Calculated properties

- Sr$_{2}$MgTeO$_{6}$ in C2/m, bismuth replacing strontium, 1 in every 6 substituted: PET-OMAD-S (machine-learned potential) substitutional energy 4.9 eV
- Ba$_{2}$PtZn$_{2}$ in C2/m, palladium replacing platinum, 1 in every 6 substituted: N12 (remark: doubtful: it includes the strain energy of another functional's geometry) substitutional energy 0.4 eV
- Ni$_{5}$Al$_{2}$Ge in C2/m, zinc replacing aluminum, 1 in every 8 substituted: HSE06 substitutional energy 0.8 eV
- AuGa$_{2}$ in I4/mmm, zinc replacing gallium, -1% biaxial strain in the (001) plane, 1/16 doping: PET-OMAD-S (machine-learned potential) substitutional energy 0.0 eV
- Y$_{2}$O$_{2}$BrI in P4mm, selenium replacing bromine, 1 in every 4 substituted: r2SCAN+rVV10 substitutional energy 2.6 eV
- PdAgO$_{3}$ in Cmmm, nitrogen replacing oxygen (3-fold site), 1 in every 18 substituted: r2SCAN substitutional energy 2.7 eV
- AgCuHgSiS4 in I-4, Cl substituting for S, 1 in 16: PBEsol (remark: doubtful) substitutional energy 0.4 eV
- β-Ti$_{3}$Au in Pm$\bar{3}$n, tungsten replacing gold, 1 in every 8 substituted: MACE-MPA-0 (machine-learned potential) substitutional energy 1.9 eV
- BaSi$_{4}$O$_{9}$ in P$\bar{6}$c2, indium replacing silicon (6-fold site), 1 in every 8 substituted: HSE06 (remark: doubtful: it includes the strain energy of another functional's geometry) substitutional energy 6.6 eV
- Fe$_{2}$NiB$_{2}$ in P4/mbm, cobalt replacing iron, 1 in every 16 substituted: PET-OMat-S (machine-learned potential) substitutional energy 0.1 eV
- niobium pentoxide in P$\bar{1}$, nickel replacing niobium, 1 in every 8 substituted: r2SCAN substitutional energy 10.4 eV
- CaMg2N2 in P-3m1, Si substituting for N, 1 in 12: PET-OMat-S (machine-learned potential) substitutional energy 4.2 eV
- Cs$_{3}$RbCd$_{2}$Pb$_{2}$ in Pm, tin replacing lead (site 2 of 2), 1 in every 8 substituted: r2SCAN substitutional energy 0.0 eV
- Pb4CdTe5 in C2/m, Al substituting for Pb (site 2 of 2), 1 in 12: SCAN+rVV10 (remark: doubtful: it includes the strain energy of another functional's geometry) substitutional energy 0.6 eV
- CrFeNi$_{6}$ in P4/mmm, gold replacing nickel (next to 2 Cr, 2 Fe and 8 Ni), 1 in every 24 substituted: r2SCAN+rVV10 (remark: doubtful: it includes the strain energy of another functional's geometry) substitutional energy 0.6 eV
- half-Heusler TiPtGe in F$\bar{4}$3m, molybdenum replacing germanium, 1 in every 8 substituted: HSE06 substitutional energy 4.6 eV
- BaHfN$_{2}$ in P4/nmm, tantalum replacing hafnium, 1 in every 8 substituted: r2SCAN (remark: doubtful) substitutional energy 1.5 eV
- Si$_{4}$CGe$_{3}$ in P$\bar{4}$m2, phosphorus replacing germanium (site 1 of 2), 1 in every 12 substituted: MACE-MPA-0 (machine-learned potential) substitutional energy -0.7 eV
- 2H-niobium disulfide in P6$_{3}$/mmc, gadolinium replacing niobium, 1 in every 8 substituted: MS-B86bl (remark: doubtful: it includes the strain energy of another functional's geometry) substitutional energy 0.1 eV
- Pt3Al in P4/mbm, Be substituting for Pt (site 3 of 3), 1 in 24: r2SCAN substitutional energy -0.3 eV
- D022 VAl3 in I4/mmm, As substituting for V, 1 in 9: r2SCAN substitutional energy 3.4 eV
- In$_{2}$Al$_{6}$As$_{3}$Sb$_{5}$ in R3m, germanium replacing antimony (site 5 of 5), 1 in every 15 substituted: GAM (remark: doubtful: it includes the strain energy of another functional's geometry) substitutional energy 0.9 eV
- fluorite-type PtSn$_{2}$, tungsten replacing platinum, 1 in every 8 substituted: PET-OMat-S (machine-learned potential) substitutional energy 2.8 eV
- Y$_{2}$TeS in R3m, phosphorus replacing tellurium, 1 in every 13 substituted: r2SCAN+SOC (remark: doubtful: it includes the strain energy of another functional's geometry) substitutional energy 0.0 eV
- rock-salt zirconium carbide, scandium replacing zirconium, 1 in every 16 substituted: rev-vdW-DF2 (remark: doubtful: it includes the strain energy of another functional's geometry) substitutional energy 0.9 eV
- LaPt$_{6}$Ga$_{4}$ in P$\bar{6}$m2, mercury replacing gallium (9-fold site), 1 in every 12 substituted: HSE06 substitutional energy 2.6 eV
- rock-salt scandium nitride, zirconium replacing scandium, 1 in every 16 substituted: PBEsol substitutional energy -0.4 eV
- Cs$_{2}$Ni$_{3}$S$_{4}$ in P6$_{3}$/mmc, selenium replacing sulfur (site 1 of 2), 1 in every 16 substituted: SevenNet-0+D3(BJ) (machine-learned potential) substitutional energy 0.4 eV
- InGa$_{5}$P$_{4}$As$_{2}$ in C222, silicon replacing arsenic, 1 in every 4 substituted: HSE06 (remark: doubtful: it includes the strain energy of another functional's geometry) substitutional energy 2.0 eV
- epsilon-cobalt monosilicide, gold replacing silicon, 1 in every 16 substituted: vdW-DF-cx (remark: doubtful: it includes the strain energy of another functional's geometry) substitutional energy 3.1 eV
- Cs$_{2}$ZnSnTe$_{4}$ in I$\bar{4}$2m, gallium replacing tin, 1 in every 4 substituted: r2SCAN substitutional energy 0.5 eV
- Nb$_{4}$ZnAlC$_{2}$ in P$\bar{6}$m2, zirconium replacing niobium (site 1 of 2), 1 in every 16 substituted: r2SCAN substitutional energy -0.4 eV